Calculations on an O atom (neighbours Ga at 1.85 Å (which has 4 O), Ga at 1.89 Å (4 O), In at 2.15 Å (6 O); 2.51 Å from the defect) at an O vacancy (charge +2; the missing O was bonded to 2 Ga and 1 Zn; nearest metals Zn at 1.6 Å, Ga at 2.3 Å, Ga at 2.3 Å, Ga at 2.6 Å and Ga at 3.2 Å) in InGaZnO4 in the amorphous state (1 eV broadening, energies calibrated against the measured ZnO peak) with LAK with a full core hole on r²SCAN geometries (remark: not checked against measurements; a learned potential made the glass) yield a peak cross-section of the O K-edge absorption (1st of 2 peaks) of 1.44 Mb and a peak cross-section of the O K-edge absorption (2nd of 2 peaks) of 0.71 Mb.